{"compound": "PbCdSn2Se4", "space_group": "P2/m", "system": "-0.8% biaxial strain in the (001) plane", "method": "DFT-PBEsol", "min. optical phonon freq. at Γ (imag. as negative) [cm⁻¹]": 33.72}
{"compound": "ordered AlAs0.2Sb0.8", "space_group": "#82", "method": "DFT (r2SCAN)", "V/N [Å^3/atom]": 28}
{"compound": "BiLaMg2O6", "space_group": "#148", "method": "DFT (r2SCAN)", "V/N [Å^3/atom]": 14}
{"compound": "ordered BaAs0.5P3.5", "space_group": "#1", "method": "GW (G0W0@PBE)", "calculated VBM–CBM gap [eV]": 1.0}
{"compound": "ZnPb6STe6", "space_group": "#160", "method": "hybrid DFT (HSE06)", "remark": "doubtful: the cells may differ in a second way, such as a distortion that only some of them made, so their differences needn't come from the stated change", "calculated VBM–CBM gap [eV]": 0.7}
{"compound": "InPd3", "space_group": "#221", "system": "+0.8% uniaxial strain along [110]", "method": "HSEsol", "N(E) within ~0.2 eV of E_F [states/eV per atom]": 0.504, "mean Fermi velocity ⟨v_F⟩ [10⁵ m/s]": 5.195, "strain energy [meV/atom]": 0.377, "uniaxial tensile stress (negative in compression) [GPa]": 0.666}
{"compound": "PbZnAs2", "space_group": "#160", "method": "v2-sregTM", "N(E) within ~0.2 eV of E_F [states/eV per atom]": 0.121}
{"compound": "GeBiF5", "space_group": "#15", "method": "DFT-PBEsol", "V/N [Å^3/atom]": 19}